First-principles data

cadmium diphosphide (100)/gallium phosphide (110)
functional: r²SCAN+rVV10 with HSE06 band edges
valence offset (film less substrate): -0.13 eV
conduction offset (film less substrate): -0.23 eV

R-3c IrF3(10-11) on P42/mnm MnF2(100)
functional: r²SCAN+rVV10 with HSE06 band edges
valence offset (film less substrate): 0.96 eV
conduction offset (film less substrate): -0.63 eV

yttrium oxide (110)/GaO2H(100)
functional: r²SCAN+rVV10 with HSE06 band edges
valence offset (film less substrate): 0.74 eV
conduction offset (film less substrate): 0.89 eV

lutetium tantalate (11-1)/Ag2SiS3(001)
functional: r²SCAN+rVV10 with HSE06 band edges
valence offset (film less substrate): -2.36 eV
conduction offset (film less substrate): 0.84 eV

MgAl2C2(0001)/RbAgO(100)
functional: r²SCAN+rVV10 with HSE06 band edges
valence offset (film less substrate): 2.10 eV
conduction offset (film less substrate): 1.74 eV

calcium metaborate (101)/La4O4Se3(100)
functional: r²SCAN+rVV10 with HSE06 band edges
valence offset (film less substrate): -2.37 eV
conduction offset (film less substrate): 2.62 eV

P-4m2 HgCdTe2(100) [zincblende (110)] on F-43m InSb(110), fit 2
functional: HSE06 hybrid DFT
remark: not checked against measurements
valence offset (film less substrate): -0.50 eV
conduction offset (film less substrate): -0.13 eV

Pmc21 ScAlN2(010) [wurtzite (10-10)] on Pm-3m CsCl(110)
functional: r²SCAN+rVV10 with HSE06 band edges
valence offset (film less substrate): 4.15 eV
conduction offset (film less substrate): 1.77 eV

ferroelectric orthorhombic zirconia(110)/copper(I) chloride (110)
functional: r²SCAN+rVV10 with HSE06 band edges
valence offset (film less substrate): -2.28 eV
conduction offset (film less substrate): 0.86 eV

hexagonal cadmium sulfide (11-20)/aluminum fluoride (01-12)
functional: r²SCAN+rVV10 with HSE06 band edges
valence offset (film less substrate): 4.82 eV
conduction offset (film less substrate): -3.74 eV

P-1 HfZrO4(001) [baddeleyite (001)] on Fm-3m BaF2(111)
functional: r²SCAN+rVV10 with HSE06 band edges
valence offset (film less substrate): 2.30 eV
conduction offset (film less substrate): -1.17 eV

AlGaAs2(100) [zincblende (110)]/cadmium tin phosphide (110)
functional: r²SCAN+rVV10 with dielectric-dependent hybrid r²SCAN band edges
remark: not checked against measurements
valence offset (film less substrate): 0.00 eV
conduction offset (film less substrate): 0.57 eV